[GGA-PBEsol] Sn primary knock-on atom in GaSb strained by −2.5%: volume change due to lattice relaxation around the pair = -19.3 Å3
[GGA-PBEsol] Al knocked out of GaSb at +1.3% strain: volume change due to lattice relaxation around the pair = -8.09 Å3
[GGA-PBEsol] In primary knock-on atom in InAs strained by −2.5%: volume change due to lattice relaxation around the pair = -18.6 Å3
[GGA-PBEsol] Tl primary knock-on atom in GaAs strained by −2%: volume change due to lattice relaxation around the pair = -7.50 Å3